formula	space group	functional	remark	result
BeAlB	F-43m	DFT (PBEsol)	-	electronic DOS in a window of about ±0.2 eV centered on the Fermi energy 0.038 states/eV per atom
Ti2AlRh	P4/mmm	MACE-MPA-0 (machine-learned potential)	doubtful: it relaxed to a cell whose proportions differ from the given one's by over 8%	C44 72.28 GPa; Hill-averaged Poisson ratio 0.391